DFT results

* Zr$_{2}$Se (P4/nmm): optB88-vdW N(E) within ~0.2 eV of E$_{F}$ 0.664 states/eV per atom
* ordered Cs$_{0.5}$K$_{0.5}$TlPb (P4mm): r2SCAN (remark: doubtful) N(E) within ~0.2 eV of E$_{F}$ 0.313 states/eV per atom
* ordered Hf$_{0.5}$Zr$_{0.5}$B$_{2}$ (Pmmm): mBEEF N(E) within ~0.2 eV of E$_{F}$ 0.091 states/eV per atom
* Ti2RuSi2 (Immm): r2SCAN+SOC N(E) within ~0.2 eV of E$_{F}$ 0.619 states/eV per atom